Calculated properties

Calculations on NiAs (10-10) (P6_3/mmc) on NbN (100) (Fm-3m) with r²SCAN+rVV10 yield a work of separation of 1.33 J/m², a shortest distance across of 2.63 Å and a contact potential of 2.02 eV.

Calculations on P4/mmm TiAl(101) on Pmmn RuB2(001), fit 3 with r²SCAN+rVV10 yield a work of separation of 4.73 J/m², a shortest distance across of 2.36 Å and a contact potential of 0.821 eV.

Calculations on Pt (111) on top of Li2CO3 (001) (zabuyelite structure) with r²SCAN+rVV10 (remark: this method failed a lab check: a work of adhesion's change between two substrates) yield a work of separation of 0.500 J/m², a work of adhesion (at most twice the metal's surface energy) of 0.502 J/m² and a contact angle of 140 degrees.

Calculations on ZrTe2 (0001) (P-3m1) on LiI (110) (Fm-3m) with r²SCAN+rVV10 (remark: this method failed a lab check: work of separation) yield a work of separation of 0.187 J/m².